Computed values

trigonal Bi2NiSr3O9 (space group #164) | revTPSS | density of states within about 0.4 eV of the Fermi level: 0.115 states/eV per atom
rhombohedral Cd5S3SeTe (space group #160), at 2 GPa | CHGNet 0.3.0 (machine-learned potential) | volume: 22.4 Å³ per atom
V6O (space group P-31m), on the lattice of Fe6O | r2SCAN | mean distance to the nearest neighbour: 1.947 Å | mean distance from the V site to its first shell of neighbours: 1.947 Å
monoclinic ZnNiLa2O6 (space group #12) | HSE06 | calculated smallest direct gap: 2.681 eV